Computed values

| Compound | Symmetry | Method | Remark | Net magnetic moment [μB per atom] |
|---|---|---|---|---|
| Mo2Tc | P-3m1 | r2SCAN+rVV10 | - | 0.00 |
| Sc<sub>6</sub>Se<sub>8</sub>Y | Fm-3m | r²SCAN | - | 0.00 |
| B<sub>12</sub>BeMg<sub>3</sub>Ti<sub>2</sub> | P6mm | r²SCAN | - | 0.00 |
| As<sub>2</sub>Cl<sub>2</sub>Zn | P2/m | rev-vdW-DF2 | - | 0.00 |
| Co<sub>2</sub>Mg | P6<sub>3</sub>/mmc | r²SCAN | - | 1.06 |
| As<sub>4</sub>B<sub>2</sub>Ge<sub>2</sub>O<sub>13</sub> | Pba2 | HSE06 | - | 0.00 |
| Ti5O9(SO3) | P-1 | HSE06 | - | 0.00 |
| BiNSr<sub>3</sub> | P6<sub>3</sub>/mmc | r2SCAN+rVV10 | - | 0.00 |
| AlB<sub>2</sub>Fe<sub>5</sub> | I4/mcm | r²SCAN | - | 1.43 |
| CuNi<sub>4</sub>O<sub>5</sub> | Cmcm | r2SCAN+U | - | 0.00 |
| CdSe<sub>4</sub>Zn<sub>3</sub> | I-42m | r2SCAN+rVV10 | - | 0.00 |
| KTe<sub>2</sub> | C2/c | r²SCAN | - | 0.00 |
| cubic MnO<sub>3</sub>Sr | - | r²SCAN | - | 0.00 |
| Mn<sub>2</sub>NaO<sub>12</sub>Pb<sub>2</sub>V<sub>3</sub> | I4<sub>1</sub>/acd | r2SCAN+U | - | 0.00 |
| AlGaSb<sub>2</sub> | P-4m2 | r²SCAN | - | 0.00 |
| YThAs2 | I41/amd | r2SCAN+rVV10 | - | 0.00 |
| PtY | Cmcm | r²SCAN | - | 0.00 |
| CuSe | P-3m1 | r²SCAN | - | 0.00 |
| WZ AlAs | - | r2SCAN+rVV10 | - | 0.00 |
| Cl<sub>3</sub>O<sub>3</sub>Ta<sub>2</sub> | P4/mmm | HSE06 | - | 0.00 |
| As<sub>2</sub>Cd<sub>3</sub>HgP<sub>3</sub>Sb<sub>3</sub> | P2<sub>1</sub> | HSE06 | - | 0.00 |
| AuNb<sub>3</sub> | Pm-3m | r²SCAN | - | 0.00 |
| CuO<sub>4</sub>Pd<sub>3</sub> | Cmmm | r2SCAN+rVV10 | - | 0.00 |
| PmCu2BS4 | Ama2 | r²SCAN | 4f moments left out | 0.00 |
| O<sub>5</sub>Pt<sub>2</sub>Zn | C2/m | HSE06 | - | 0.00 |
| KIn2As2 | R-3m | vdW-DF3-opt2 | - | 0.00 |
| MgZnAs2 | Pca21 | r2SCAN+rVV10 | - | 0.00 |
| higher manganese silicide Mn<sub>4</sub>Si<sub>7</sub> | - | r²SCAN | - | 0.00 |
| Ca<sub>2</sub>InLi | Fm-3m | r²SCAN | - | 0.00 |
| ZrW2N4 | P-3m1 | r²SCAN | - | 0.00 |
| HoScRu2B4 | Pmn21, No. 31 | r²SCAN | 4f moments left out | 0.00 |
| MoO2F | P63/m | r2SCAN+U | the magnetic order is undecided | 0.08 |